Calculated properties

Within PBE+U, orthorhombic KPdNiF5 (Imma, no. 74) is found to have a largest on-site spin moment of 1.830 Bohr magnetons.
rhombohedral CuCo7O8 (R-3m, no. 166) (on the lattice of LiCo7O8) was studied in GGA-PBE, where its largest on-site spin moment equals 2.373 Bohr magnetons.